At the r2SCAN+rVV10 level, anatase TiO2 with 2 La for Ti and 1 W for Ti in 8 formula units (lowest arrangement found, stress-free, space group P1, the ideal anatase cell's axes a ≤ b) (remark: not checked against measurements; the anatase cell is probably only metastable; the anatase cell is partly reconstructed; another form of the cell is lower in this method) shows a maximum lattice angle deviation from 90° of 11.5 degrees.